Computed values

When an ultrathin sheet of GeSSe (on the lattice of PtSSe) is calculated with DFT-LDA (remark: doubtful), the electron affinity is 6.33 eV.
When a sheet of MgZnPI is calculated with HSE06@PBE (remark: doubtful), the electron affinity is 1.91 eV.
We ran DFT (PBE) on an ultrathin sheet of BiSbSe3 (+2.4% biaxial strain in its plane) and found that its electron affinity is 5.37 eV.
When an ultrathin sheet of GeGaSbTe4 (+2.4% biaxial strain in its plane) is calculated with DFT (PBEsol) (remark: doubtful), the electron affinity is 4.42 eV.
When an ultrathin sheet of BiSb3Se6 is calculated with WC, the electron affinity is 5.13 eV.
We ran HSE06 hybrid DFT on an ultrathin sheet of Sc2SeTe2 and found that its electron affinity is 4.35 eV.
We ran SCAN on an ultrathin sheet of Mn2AsPS6 (+6% biaxial strain in its plane) (remark: doubtful) and found that its electron affinity is 5.99 eV.
We ran HSE06 hybrid DFT on an ultrathin sheet of GeSe (+3% biaxial strain in its plane) and found that its electron affinity is 3.45 eV.